DFT results

compound & symmetry & method & result \\
\hline
K6Co2O5 & P42/mnm & r2SCAN+U & largest spin moment within a sphere 2.34 μB; best other order less best altermagnet -53 meV per magnetic atom \\
Ba4PdTaO8 & Cmmm & DFT-r2SCAN & largest spin moment within a sphere 0.58 μB \\
K2LiCrCl6 & P-3m1 & r2SCAN+U+rVV10 & largest spin moment within a sphere 2.73 μB \\
Rb2TcF6 & P-3m1 & DFT-r2SCAN & largest spin moment within a sphere 1.73 μB \\
Ba2N2Te & C2/m & r2SCAN+rVV10 & largest spin moment within a sphere 0.23 μB \\
VNiP & Pnma & DFT-r2SCAN & largest spin moment within a sphere 1.28 μB; best other order less best altermagnet -60 meV per magnetic atom \\
Ba4YRu3O12 & Cm & DFT-r2SCAN & largest spin moment within a sphere 1.29 μB \\
Ba2MnHfSe5 & Cmc21 & r2SCAN+rVV10 & largest spin moment within a sphere 4.14 μB; best other order less best altermagnet -37 meV per magnetic atom \\
Cs2LiVCl6 & P-3m1 & r2SCAN+U+rVV10 & largest spin moment within a sphere 1.74 μB \\
NpTe & Fm-3m & r2SCAN+rVV10 & largest spin moment within a sphere 3.96 μB \\
AcFeN3 & C2/m & DFT-r2SCAN & largest spin moment within a sphere 1.75 μB \\
TlFeF3 & Cmmm & r2SCAN+U & largest spin moment within a sphere 3.49 μB \\